Computed values

At the DFT (r2SCAN) level, a (02-21) slab of trigonal Al2Ni2Si [#164] (spin-paired calculation) shows a surface energy of 1.8 J/m².

According to r2SCAN, harmonic, hexagonal Ni3Ge2 [#187] has a lowest optical phonon at Γ (negative if imaginary) by r2SCAN of 91 cm⁻¹, a highest phonon at Γ without the LO shift by r2SCAN of 340 cm⁻¹, a lowest phonon among the waves that double the cell (negative if imaginary) by r2SCAN of 51 cm⁻¹, a most imaginary phonon (negative, or 0 if there is none) by r2SCAN of 0 cm⁻¹, a top of the phonon spectrum by r2SCAN of 358 cm⁻¹ and a mean phonon frequency by r2SCAN of 177 cm⁻¹.

According to DFT (r2SCAN), tetragonal HgAuMn [#99] has a density of 13.43 g/cm³, an energy above competing phases of 96 meV/atom, a cohesive energy of 2.49 eV/atom and a states at Fermi level of 0.39 per eV per atom.

According to DFT (r2SCAN), Sc4Ge3 [I-43d] has a shear modulus of 55 GPa and a Young's modulus of 137 GPa.

At the r2SCAN+rVV10 level, a (101) slab of tetragonal ordered Mg0.5Cd0.5SnAs2 [#82] (remark: may be polar) shows a surface energy of 0.8 J/m².

According to DFT (r2SCAN), orthorhombic PtNi2Ti [#63] has a net moment of 0.0 μB per atom.

At the r2SCAN+rVV10 level, a (001) slab of monoclinic Y3ScO8 [#12] shows a surface energy of 0.9 J/m².

At the DFT (r2SCAN) level, monoclinic Hf5U3C8 [#12] shows a volume of 14 Å³ per atom.

At the r2SCAN+rVV10 level, a (10-14) slab of rhombohedral YCsS2 [#166] shows a surface energy of 0.5 J/m².

At the DFT (r2SCAN) level, the (130) surface of LaY2S4 [Cmcm] shows a surface energy of 0.7 J/m².

According to r2SCAN+rVV10, tetragonal ordered HfGeTe0.5Se0.5 [#99] has a volume of 21 Å³ per atom.

At the DFT (r2SCAN) level, orthorhombic AlTaSi [#43] shows a bulk modulus of 170 GPa.

According to r2SCAN+rVV10, cubic CuRuScTe [#216] has a density of 8.56 g/cm³, an energy above competing phases of 507 meV/atom, a cohesive energy of 4.59 eV/atom and a states at Fermi level of 0.32 per eV per atom.

According to hybrid DFT (HSE06), orthorhombic AlY3O6 [#36] has a volume of 13 Å³ per atom.

At the DFT (r2SCAN) level, calcite LuBO3 [#167] shows a calculated least direct gap of 6.11 eV.

At the HSEsol level, monoclinic RuCo14Sr8LiO32 [#6] (remark: the magnetic order is undecided) shows a largest atomic moment of 1.42 μB and a magnetisation of 0.06 T.